DFT results

Tl3VO6 in Cm by r2SCAN+rVV10 => mean atomic volume 17.5 Å^3/atom